Compound & Theory & Remark & Reaction energy (electronic) [eV] & Δ$_r$G at 200 °C, p$_i$ = 1 bar for every gas [eV] & Δ$_r$G at 300 °C, p$_i$ = 1 bar for every gas [eV] & Δ$_r$G at 400 °C, p$_i$ = 1 bar for every gas [eV] \\
\hline
RuO$_4$(g) = Ru(s) + 2 O$_2$(g) & r²SCAN+rVV10//rev-vdW-DF2 & this method missed its lab check, putting depositions too far uphill & 2.75 & 1.97 & 1.81 & 1.65 \\
reaction Rh(CH2CHCH2)3(g) + 18 HCOOH(g) → Rh(s) + 27 CO(g) + 33/2 H2(g) + 9 H2O(g) & rev-vdW-DF2 & this method missed its lab check, putting depositions too far uphill & 28.44 & 1.17 & -3.51 & -8.20 \\
reaction Ir(C2H4)2Cp(g) + 5/4 (CH3)3CNH2(g) → Ir(s) + 51/8 C2H4(g) + 5/4 HCN(g) & RPBE//rev-vdW-DF2 & this method missed its lab check, putting depositions too far uphill & 3.62 & -1.10 & -1.97 & -2.84 \\
the reaction Mo((CH3)3CN)2(N(CH3)2)2(g) + 9 H2(g) → Mo(s) + 2 N2(g) + 12 CH4(g) & rev-vdW-DF2 & this method missed its lab check, putting depositions too far uphill & -7.15 & -9.66 & -10.34 & -10.97 \\
the reaction MoF5(g) + 13/12 Si3H8(g) → MoSi2(s) + 5/4 SiF4(g) + 13/3 H2(g) & RPBE//rev-vdW-DF2 & this method missed its lab check, putting depositions too far uphill & -6.73 & -8.13 & -8.39 & -8.66 \\
reaction Ru(CO)5(g) → Ru(s) + 5/2 C(s) + 5/2 CO2(g) & optB88-vdW//rev-vdW-DF2 & this method missed its lab check, putting depositions too far uphill & -2.74 & -3.15 & -3.24 & -3.33 \\